Computed values

When O(Si) in β-MoSi2 (1 in 18) is calculated with HSE06 (remark: doubtful: it includes the strain energy of another functional's geometry), the energy of substitution is 1.90 eV. We ran PBEsol on K2Pd3Te4 (Fmmm) and found that its cell volume per atom is 28.9 A^3/atom. We ran N12 on NiAuSn3 (110) (P21/c) (9.2 Å film) and found that its D(E) averaged from about 0.2 eV below to about 0.2 eV above EF is 0.379 states/eV per atom. When a neutral Mg vacancy (site 2 of 5) in Mg14AgIn (P4/mmm) (32-atom cell) is calculated with r2SCAN, the D(E) averaged from about 0.4 eV below to about 0.4 eV above EF is 0.414 states/eV per atom. When IrRuPt8Ni2Si8 (Pm) is calculated with r2SCAN, the computed band gap is 0.00 eV. We ran PBEsol on Be8Se7O (P3m1) and found that its cell volume per atom is 15.4 A^3/atom. We ran AM05 on AlN (110) (P42/mnm) (5.6 Å film) (remark: doubtful: it includes the strain energy of another functional's geometry) and found that its surface energy per unit area is 2.65 J m-2. We ran rVV10 on Sb(W) (site 2 of 2) in Nb2W2S7Te (P3m1) (1 in 6) and found that its energy of substitution is 3.73 eV. We ran N12-SX on ZrSi2O6 (001) (C2/c) (10.2 Å film) and found that its computed band gap is 5.53 eV. We ran SevenNet-0 (machine-learned potential) on La2Pd6B (0001) (R-3m) (20.5 Å film) (remark: doubtful) and found that its surface energy per unit area is 0.72 J m-2. When Co(Hf) (10-fold site) in Hf3Te2 (I4/mmm) (1 in 15) is calculated with r2SCAN+rVV10, the D(E) averaged from about 0.4 eV below to about 0.4 eV above EF is 0.438 states/eV per atom, the spin polarisation in the vicinity of the Fermi level is 3.17 %, the M_tot per cell is 2.261 μ_B and the largest atomic spin magnetic moment is 1.936 μ_B. When Ni3PdAu3In2 (Cm) is calculated with MACE-MPA-0 (machine-learned potential), the polycrystalline shear wave velocity is 1.567 km s⁻¹ and the θD^el is 209.9 K. When Ca2PN3 (001) (Cmce) (5.6 Å film) is calculated with HISS, the computed minimum direct band gap is 3.630 eV. We ran r2SCAN on CoAuIn (Imma) and found that its magnetization M is 0.50 μ_B/atom. When Ni(Pd) in Y2RhPd (P4/mmm) (1 in 8) is calculated with HSE06, the energy of substitution is 1.39 eV. When the (10-10) surface of Zr6AlAs2 (P-62m) (12.7 Å film) is calculated with HISS, the computed band gap is 0.00 eV. We ran r2SCAN on Sc(Cd) in CdAs2 (I4122) (1 in 8) and found that its energy of substitution is -0.82 eV. When NbAu4Ag (110) (P4/mmm) (6.1 Å film) is calculated with LDA, the computed band gap is 0.00 eV. We ran r2SCAN on Cu3AuInSb (R3m) and found that its cell volume per atom is 16.8 A^3/atom. We ran r2SCAN+SOC on Ta(Ti) in MAX-phase Ti2GaC (1 in 16) and found that its D(E) averaged from about 0.4 eV below to about 0.4 eV above EF is 0.345 states/eV per atom. We ran PBEsol on Mg8Ag6Sn (0001) (R-3) (11.2 Å film) (remark: doubtful) and found that its D(E) averaged from about 0.2 eV below to about 0.2 eV above EF is 0.342 states/eV per atom. When Sc4AgAl3 (Pmmm) is calculated with rMS-RPBEl, the D(E) averaged from about 0.4 eV below to about 0.4 eV above EF is 0.630 states/eV per atom. When TiTaB3 (001) (Cmcm) (10.7 Å film) is calculated with optB88-vdW, the workfunction is 4.30 eV. When the (001) surface of InSn2 (I4/mmm) (7.4 Å film) is calculated with LDA (remark: doubtful), the D(E) averaged from about 0.2 eV below to about 0.2 eV above EF is 0.676 states/eV per atom.